| formula | symmetry | case | functional | result |
|---|---|---|---|---|
| Sr3Ni2O5 | Immm | +2.4% biaxial strain in the (100) plane | PET-OMat-S (machine-learned potential) | volume 14.8 Å³ per atom |
| PF5 (pentafluorophosphorane) | #194 | +6.75% shear strain between [1-100] and [0001] | PBEsol+D3(BJ) | mean electron mass 0.88 electron masses |
| CoNiGe2 | Pmc21 | +0.75% biaxial strain in the (100) plane | DFT-PBE | lattice constant a 3.376 Å; lattice constant b 5.994 Å; lattice constant c 5.352 Å; density 8.061 g/cm³; mean distance to the nearest neighbour 2.347 Å; shortest distance from Co to its first shell of neighbours 2.339 Å |
| MnCoPt | I4mm | - | DFT-PBEsol | density 13.58 g/cm³ |
| KSc2AgTe4 | #10 | - | DFT-PBEsol | energy of formation -0.94 eV per atom |
| ZnSnO3 (zinc tin trioxide) | #155 | at 5 GPa | DFT (r2SCAN) | hole mass (harmonic mean over directions) 1.662 m_e |
| SnCd2Te3 | #139 | - | DFT-PBE | volume 29.7 Å³ per atom |
| InGaSb2 | F-43m | - | DFT-PBEsol | energy of formation -0.07 eV per atom |
| Ca2SbVO6 | #87 | - | PET-OMat-S (machine-learned potential) | lowest optical phonon at the zone centre (negative if imaginary) -151.5 cm⁻¹ |
| SnGeSi2O8 | #143 | at 2 GPa | DFT-PBE | volume 17.8 Å³ per atom |
| sulvanite-type copper tantalum sulfide | - | on the lattice of Cu3TaSe4 | DFT-PBEsol | Poisson's ratio (Hill average) 0.183; longitudinal speed of sound in a polycrystal 3.583 km/s; transverse speed of sound in a polycrystal 2.231 km/s; elastic Debye temperature 261.5 K |
| Mg2Zn3O5 | #44 | +2% uniaxial strain along [100] | rigid-ion Morse (force field) | energy relative to the unstrained cell 1.227 meV/atom; uniaxial stress, positive in tension 1.605 GPa |